Calculations on B1 C1 Ti1 W1 (Cmcm) with DFT (r2SCAN) yield a shear modulus of 192 GPa and a Young modulus of 473 GPa.

With r2SCAN+U, we obtain for As7 Cu4 K1 O32 S1 Sr7 (Pm) a shear modulus of 21 GPa and a Young modulus of 55 GPa.

With DFT (r2SCAN), we obtain for N10 Sc5 Ta3 (C2/m) a shear modulus of 142 GPa and a Young modulus of 343 GPa.

Calculations on Cu1 Ni1 O7 P2 (C2) with r2SCAN+U yield a shear modulus of 55 GPa and a Young modulus of 146 GPa.

With DFT (r2SCAN), we obtain for Be1 Te2 Zn1 (R3m) a shear modulus of 32 GPa and a Young modulus of 79 GPa.

Calculations on delafossite CuScO2 (R-3m) with DFT (r2SCAN) yield a shear modulus of 49 GPa and a Young modulus of 133 GPa.

Calculations on Al1 Sc1 (Pm3̄m) with DFT-PBEsol yield a shear modulus of 39 GPa and a Young modulus of 101 GPa.

Calculations on Co3 Fe9 Hf2 Zr4 (P3̄m1) with DFT (r2SCAN) yield a shear modulus of 78 GPa and a Young modulus of 200 GPa.

Calculations on Ni3 Th1 (P6₃/mmc) with DFT (r2SCAN) yield a shear modulus of 36.5 GPa and a Young modulus of 100 GPa.

With r2SCAN+rVV10, we obtain for RbSn12Te12I (R-3) a shear modulus of 22 GPa and a Young modulus of 54 GPa.

With DFT (r2SCAN), we obtain for Ca1 Ga1 Ge1 La1 Te2 (R3̄m) a shear modulus of 12 GPa and a Young modulus of 30 GPa.

With r2SCAN+rVV10, we obtain for BaB2S (P4/mmm) a shear modulus of 42 GPa and a Young modulus of 106 GPa.

Calculations on Os1 Si1 Sr1 (P4/nmm) with r2SCAN+rVV10 yield a shear modulus of 31 GPa and a Young modulus of 71 GPa.

Calculations on VNi2Bi (P4/nmm) with DFT (r2SCAN) yield a shear modulus of 30 GPa and a Young modulus of 78 GPa.

Calculations on Ag2 Hf1 I6 (Fdd2) with r2SCAN+rVV10 yield a shear modulus of 8 GPa and a Young modulus of 22 GPa.

Calculations on Ag16MnAl7SiB7O32 (P1) with DFT (r2SCAN) yield a shear modulus of 37 GPa and a Young modulus of 102 GPa.

Calculations on N4 Si1 Sn1 Zn2 (Pmn2₁) with r2SCAN+rVV10 yield a shear modulus of 92 GPa and a Young modulus of 236 GPa.

With r2SCAN+rVV10, we obtain for KGaGeSe4 (I-4) a shear modulus of 12.9 GPa and a Young modulus of 32.3 GPa.

Calculations on N4 Ti1 W2 (Pnnm) with DFT (r2SCAN) yield a shear modulus of 199 GPa and a Young modulus of 483 GPa.

Calculations on As1 O2 (C2/c) with r2SCAN+rVV10 yield a shear modulus of 109 GPa and a Young modulus of 261 GPa.

With r2SCAN+rVV10, we obtain for In32GeBi30Te (P4mm) a shear modulus of 17 GPa and a Young modulus of 45 GPa.

With r2SCAN+rVV10, we obtain for pyrochlore La₂Ce₂O₇ a shear modulus of 66 GPa and a Young modulus of 171 GPa.

With DFT (r2SCAN), we obtain for Sc2Co2Sn (P4/mbm) a shear modulus of 51 GPa and a Young modulus of 129 GPa.

Calculations on Ge1 Li3 (Fm3̄m) with DFT (r2SCAN) yield a shear modulus of 25 GPa and a Young modulus of 61 GPa.